Simulation summary

| crystal | symmetry | system | functional | remark | result |
|---|---|---|---|---|---|
| hexagonal Ti5Si3 | P63/mcm | Mg_i center | RPBE on r2SCAN geometries | not checked against measurements | solution energy (against bulk Mg) 2.68 eV |
| ordered Hf0.5Zr0.5O2 | Cmmm | As_O center, Wyckoff site 4g with 1 Hf and 2 Zr neighbors at an average distance of 2.10 Å | HSE06 | the carriers may be the host's own; a charge may not be stable; not checked against measurements | highest stable charge 7 e |
| monoclinic HfO2 | - | Ti_Hf–V_O, O site, CN = 3 (Hf), d_avg = 2.08 Å, M = 0 μB (q = +2), 1 μB (q = +1) | HISS | - | mass-weighted displacement ΔQ between the charge states (+2/+1) 1.74 amu^½ Å; largest displacement of an atom between the charge states (+2/+1) 0.12 Å |
| SiHCl3* dissociation to SiCl3* + H* over F-precovered (13.2 nm⁻²), Si-terminated C54-TiSi2(111) | - | surface cell area 1.36 nm² | harmonic transition-state theory on optB88-vdW//rev-vdW-DF2 | the same calculation in rev-vdW-DF2 missed its lab check on clean surfaces' barriers; the surface itself rearranges; the layer rearranges into a lower form than its reference; the barrier may be too high, as the path starts above the reactants' lowest state; counts from the reactant's rearranged layer; the top may be too high, as its layer is in a higher form than the reactant's; the search may have missed a lower arrangement of the layer; may include a further rebuilding of the surface; the layer is metastable; may be too fast, as any rise to the separated fragments isn't counted | log10 of the forward rate constant in s⁻¹ (200 °C) -10.6; log10 of the forward rate constant in s⁻¹ (300 °C) -6.6; log10 of the forward rate constant in s⁻¹ (400 °C) -3.7 |
| clean monoclinic ZrO2(-111) slab | - | Mg atom (bonded to 3 C, and to 3 O of the surface) of intact adsorbed MgCp2, θ = 0.75 nm⁻² | PBEsol ΔSCF on r2SCAN+rVV10 geometries | its lab check passed, but had no case like this; partly dissociated, with a bond stretched by over 18%; its calibration, in a metal, may not carry over | core-level Mg 2p3/2 binding energy (from the vacuum level of the adsorbate-free surface, calibrated to one measured line) 55.03 eV |
| monoclinic AuAl | P21/m | N_i–V_Al, Al vacancy at Wyckoff 2e, nearest Au neighbor at 2.61 Å, β = 92° | r2SCAN | not checked against measurements; a lower pair with a displaced host atom isn't counted; a host atom left its site as it relaxed; may depend on the cell's size; only metastable, as the same atoms are lower as a pair | formation energy relative to that of N's most stable site (extreme Au-rich limit, where a native defect costs no energy) 1.08 eV; formation energy relative to that of N's most stable site (extreme Al-rich limit, where a native defect costs no energy) 3.01 eV; formation energy relative to that of N's most stable site (chemical potentials midway between their two extremes) 2.05 eV |
| bare TiO2-terminated tetragonal SrTiO3(001) after adsorption of 7.4 HCl per nm² | - | 1.21 nm² surface cell | r2SCAN+rVV10 | a rebuilt layer, which a real surface needn't reach | number of broken back bonds in the cell 8 |
| amorphous In-Ga oxide (In:Ga = 1:2) | - | O atom (bonded to 2 In and 1 Ga; 2.67 Å from the defect) at interstitial H (charge -1; as a hydroxyl; nearest metals Ga at 2.5 Å, In at 2.6 Å, Ga at 2.8 Å, In at 2.9 Å and Ga at 2.9 Å) | r2SCAN | such values missed their lab check; a learned potential made the glass; metals trap two of the electrons, and in HSE06 such forms are almost never as stable as charge +1; includes a lasting rearrangement of the glass | quadrupole coupling C_Q of ¹⁷O 4.80 MHz; field-gradient asymmetry η 0.47 |